DFT results

Crystal & Space group & System & Method & Remark & Effective mass of electrons [m_0] \\
\hline
In2Ga2P3As & Pm & -0.75% biaxial strain in the (001) plane & r2SCAN+rVV10 & - & 0.09 \\
YTaN$_{2}$O & Ima2 & - & r²SCAN & - & 0.43 \\
AuScSe$_{2}$ & P3m1 & using the AgScSe$_{2}$ cell parameters & r²SCAN & - & 0.20 \\
Xe & Fm-3m & under 2 GPa & PBEsol+D3 & - & 0.31 \\
Pb$_{2}$Y$_{2}$ZnW$_{2}$O$_{12}$ & R-3 & - & GGA-PBEsol & - & 1.63 \\
Al$_{3}$ScO$_{6}$ & R-3 & - & LAK & - & 0.48 \\
C$_{4}$F$_{6}$ & R-3m & under 1.5 GPa & r2SCAN+D3(BJ) & doubtful & 4.97 \\
ordered LaTa$_{0.5}$Nb$_{0.5}$O$_{4}$ & C2 & (100) in-plane biaxial strain of -0.8% & SCAN & doubtful & 3.03 \\
LiIn$_{3}$P$_{2}$Te$_{2}$ & P-4m2 & - & LDA & - & 0.09 \\
MgZn7O8 & Cm & -0.8% biaxial strain in the (100) plane & vdW-DF-C09 & - & 0.18 \\
C$_{4}$H$_{10}$N$_{2}$O$_{4}$ & P2$_{1}$2$_{1}$2$_{1}$ & (001) in-plane biaxial strain of -1.5% & r2SCAN+D3(BJ)-ATM & - & 3.25 \\
NbSe$_{2}$Cl$_{2}$ & - & 2D form, uniaxially strained in-plane by +2%, normal to a shortest lattice vector, remaining dimensions unchanged & LDA & - & 1.41 \\